Q: What does PBEsol give for the (110) surface of CoPt4Ni in P4/mmm (5.7 Å film)?
A: The work function is 5.5 eV.

Q: What does r2SCAN+D3(BJ)-ATM+SOC give for BaYPt2P2 (11-20) in P-3m1, no. 164 (thickness t = 6.2 Å)?
A: The work function is 3.6 eV.

Q: What does LDA give for LiTiFePt (110) in F-43m, no. 216 (thickness t = 6.2 Å)?
A: The work function is 4.1 eV.

Q: What does HSE06 give for ScPd5Ag2 (100) in I4/mmm, no. 139 (thickness t = 9.9 Å)?
A: The work function is 4.5 eV.

Task: estimate the HSE06 result for Ti2NiAl (100) in I4/mmm, no. 139 (thickness t = 8.2 Å).
Answer: work function 4.2 eV

Task: estimate the PBEsol result for a (100)-cut slab of Th2NSbO (≈10 Å thick, Th → Ce substitution at the outermost Th sites).
Answer: work function 2.9 eV

Task: estimate the HSE03 result for SrPdP (11-20) in P6_3/mmc, no. 194 (thickness t = 10.2 Å).
Answer: work function 3.7 eV

Q: What does AM05 give for Y3C2 (11-20) in R-3m, no. 166 (thickness t = 7.2 Å)?
A: The work function is 1.7 eV.

Task: estimate the HSE06 result for a (110) film of Sr3CaZn2 (about 8 Å thick, with Ba for the outermost Ca).
Answer: work function 2.6 eV

Q: What does r2SCAN+SOC give for the (101) surface of V6Ga2C in I4/mmm (4.4 Å film)?
A: The work function is 4.2 eV.

Task: estimate the WC result for NiCu5 (11-20) in P-3m1, no. 164 (thickness t = 7.5 Å).
Answer: work function 4.4 eV

Q: What does r2SCAN give for HfZr2Zn3 (110) in P4/mmm, no. 123 (thickness t = 4.6 Å) (remark: doubtful: the cell's symmetry or starting geometry may have kept it from a lower structure)?
A: The work function is 4.2 eV.

Q: What does PBEsol give for the (100) surface of Pt4CuSn in C2/m (6.6 Å film)?
A: The work function is 5.2 eV.

Q: What does HSE06 give for BaPdP (11-20) in P-6m2, no. 187 (thickness t = 6.2 Å)?
A: The work function is 2.7 eV.

Q: What does HSE06 give for CoAg3Cu2 (100) in C2/m, no. 12 (thickness t = 16.4 Å) (remark: doubtful)?
A: The work function is 4.2 eV.

Task: estimate the r2SCAN result for La6RhCo2 (10-10) in P-31m, no. 162 (thickness t = 12.1 Å).
Answer: work function 2.7 eV

Q: What does PBEsol give for In5S7 (110) in C2/m, no. 12 (thickness t = 10.8 Å)?
A: The work function is 5.3 eV.

Q: What does PBEsol give for Ag3Te2 (101) in P-42_1m, no. 113 (thickness t = 8.3 Å)?
A: The work function is 5.2 eV.

Task: estimate the TASK result for the (010) surface of Nb5Te in Cmmm (20.6 Å film).
Answer: work function 4.5 eV

Q: What does HSE06 give for Ga substituting for W in a sheet of WSeTe (6.25% Ga) (remark: doubtful)?
A: The work function is 4.9 eV.

Task: estimate the WC result for the (11-20) surface of ScAl2 in P6/mmm (8.9 Å film).
Answer: work function 4.2 eV

Task: estimate the HSE12 result for the (110) surface of Ta4GaB in P4/mcc (8.5 Å film).
Answer: work function 4.0 eV

Task: estimate the BEEF-vdW result for Ta3WMo (001) in C2/m, no. 12 (thickness t = 11.1 Å).
Answer: work function 4.3 eV

Task: estimate the PBEsol result for NbIr (100) in Pmma, no. 51 (thickness t = 20.5 Å).
Answer: work function 4.4 eV

Task: estimate the r2SCAN+SOC result for V4Mo (0001) in R-3m, no. 166 (thickness t = 4.3 Å).
Answer: work function 3.6 eV

Q: What does LDA give for the (110) surface of V2Ni3 in Cmcm (8.3 Å film) (remark: doubtful)?
A: The work function is 3.8 eV.

Q: What does LDA give for an ultrathin sheet of Cr2Te2BrI in Pmm2, no. 25 (layer number N = 1) (remark: doubtful)?
A: The work function is 5.8 eV.

Q: What does HSE06 give for Ir2B3 (10-10) in P6_3/mmc, no. 194 (thickness t = 5.4 Å) (remark: doubtful)?
A: The work function is 5.3 eV.

Task: estimate the PBEsol result for AuCu8 (110) in I4/mmm, no. 139 (thickness t = 10.9 Å).
Answer: work function 4.6 eV

Task: estimate the r2SCAN result for the (100) surface of LaAu2Ag2 in I4/mmm (10.0 Å film).
Answer: work function 3.5 eV

Q: What does r2SCAN give for the (110) surface of ScPdAuZn in F-43m (13.5 Å film)?
A: The work function is 4.1 eV.

Q: What does r2SCAN give for Ti3Nb2C4 (001) in C2/m, no. 12 (thickness t = 13.1 Å)?
A: The work function is 3.4 eV.